ScGaAlN3 (#107) by PBEsol (remark: doubtful) => ⟨ε∞⟩ 9.900, mean long-wavelength refractive index 3.147
ordered AlP0.2As0.2Sb0.6 (#44) by r²SCAN+D3(BJ) (remark: doubtful) => ⟨ε∞⟩ 9.354, mean long-wavelength refractive index 3.058
ordered Mg0.5Hg0.5Te (#122), pressurized to 2 GPa by PBEsol (remark: doubtful) => ⟨ε∞⟩ 8.741, mean long-wavelength refractive index 2.957
Ba2ZnAsP (#46) by PBEsol (remark: doubtful) => ⟨ε∞⟩ 10.63, mean long-wavelength refractive index 3.260